DFT results

crystal  space group  case  functional  remark  result  expt.
rhombohedral perovskite lanthanum aluminium oxide  -  -  r²SCAN  -  formation enthalpy -3.62 eV/atom  formation enthalpy = -3588 kJ/mol for La2Al2O6 (298 K)
R-3c GaF3(10-14) on R-3c AlF3(10-14), fit 2  -  -  r2SCAN+rVV10  -  work of separation W_sep 2.45 J m-2; shortest nearest-neighbour distance across the interface 1.81 Å; dipole-induced potential shift at the interface -0.759 eV  -
P42/mnm TiO2(100) on P212121 BaGeO3(001)  -  -  r2SCAN+rVV10  -  work of separation W_sep 1.12 J m-2; shortest nearest-neighbour distance across the interface 1.96 Å; dipole-induced potential shift at the interface 3.35 eV  -
Fm-3m CaF2(110)/R-3m RbLaO2(10-14) interface, fit 3  -  -  r2SCAN+rVV10  -  work of separation W_sep 0.960 J m-2; shortest nearest-neighbour distance across the interface 2.35 Å; dipole-induced potential shift at the interface 0.933 eV  -
Pm-3m KMgF3(100)/Cmcm Sr3Sn2O7(100) interface  -  -  r2SCAN+rVV10  -  work of separation W_sep 2.05 J m-2; shortest nearest-neighbour distance across the interface 1.95 Å; dipole-induced potential shift at the interface 0.336 eV  -
Im-3m W(110) on Im-3m Ta(110)  -  -  r2SCAN+rVV10  -  work of separation W_sep 5.73 J m-2; shortest nearest-neighbour distance across the interface 2.60 Å; contact potential difference (CPD) 0.0749 eV  -
In0.3125Ga0.6875As0.0625Sb0.9375/In0.25Al0.625Ga0.125As0.3125Sb0.6875 (substrate: GaSb(001))  -  -  HSE06+SOC  -  VBO (first layer − the second layer) 0.478 eV; calculated E_g(first layer) 0.311 eV  -
BP(001) with a Nb overlayer  -  -  r²SCAN  -  interfacial energy 0.339 J m-2  -
RuO2(110)/MoSSe monolayer (S side down)  -  -  r2SCAN+rVV10 with HSE06 band edges  this method failed a lab check: a barrier's change between two contacts, against spectra  Schottky barrier height for electrons 1.01 eV; Schottky barrier height for holes 0.938 eV  -
Ta2Se/SnS2 monolayer  -  -  r2SCAN+rVV10  -  unrelaxed work of separation W_sep 0.361 J m-2; vertical distance between the monolayer and the surface 3.20 Å; work function Φ of the contact 3.77 eV; VL shift on addition of the two-dimensional layer 1.38 eV  -
BiGaO3/NaSbO3 (substrate: CaTiO3(001))  -  -  a dielectric-dependent hybrid+SOC  this method failed a lab check: barrier for electrons  CBO (second layer − the first layer) -1.47 eV  -
Y2CTe  No. 194  partner: Mg(0001)  r2SCAN+rVV10  -  interfacial adhesion work W_adh with Mg(0001) at the r²SCAN+rVV10 level 0.57 J m-2; ratio of work of adhesion to work of cohesion for the interface with Mg(0001) (DFT, r2SCAN+rVV10) 0.40; interface energy with Mg(0001) (r2SCAN+rVV10) 1.09 J m-2  -
PtSSe/ZrS2 bilayer  -  -  HSE06 with r2SCAN's spin-orbit shift  -  calculated E_g(bottom layer) 1.98 eV; calculated E_g(top layer) 2.11 eV  -
P6_3/mmc Pm(0001)/Fm-3m CaO(100) interface  -  -  r2SCAN+rVV10  -  shortest nearest-neighbour distance across the interface 2.51 Å; dipole-induced potential shift at the interface 2.50 eV  -
L12 Pt3In  Pm-3m  -  r²SCAN  -  formation enthalpy -0.43 eV/atom  -
InAs/AlAs0.25Sb0.75 on In0.875Al0.125As(001)  -  -  HSE06+SOC  -  CBO (second layer − the first layer) 1.23 eV; VBO (first layer − the second layer) -0.0683 eV; calculated E_g(first layer) 0.308 eV; calculated E_g(second layer) 1.47 eV  -